DFT results

r2SCAN on HSE06 geometries predicts that the complex formed by an aluminum substitutional on hafnium and a tantalum substitutional on hafnium in HfO2 [Pca21, orthorhombic] (charge -1, spin 1/2, about C1 symmetry, nucleus: Hf with 7 O at 2.08 to 2.26 Å, 3.36 Å from the atom with the most spin) (remark: hardly checked against measurements for such a metal; the electron may be partly the host's own; the isotropic part lacks core polarization) has an isotropic hyperfine coupling constant of ¹⁷⁷Hf of 12.2 MHz and an axial part (A∥ − A_iso)/2 of the ¹⁷⁷Hf hyperfine tensor of -0.40 MHz.
RPBE//r2SCAN+rVV10 gives the reaction Pd(THF)* + THF(g) → Pd(THF)2* at a top Pd atom (originally bonded to 4 Cl) on α-PdCl2(110) (1.55 nm² cell) (remark: not checked against measurements; a state may be metastable) a reaction energy of the ligand's uptake of 0.35 eV.